Computed values

* InGaZnO4 with an amorphous structure, O atom (bonded to 2 In and 2 Ga; 3.37 Å from the defect) at an O vacancy (charge +2; the missing O was bonded to 2 In, 1 Ga and 1 Zn; nearest metals In at 2.3 Å, Zn at 2.4 Å, In at 2.5 Å, Ga at 2.8 Å and Zn at 3.3 Å): r²SCAN (remark: not checked against measurements; a learned potential made the glass; without the cell's charged background, about 0.2 eV higher per unit of positive charge; with the core hole its sign may differ) initial-state O 1s binding-energy shift (relative to its element's mean in the defect-free film) 0.17 eV, initial-state O 1s binding-energy shift (relative to the same atom without the defect) -0.40 eV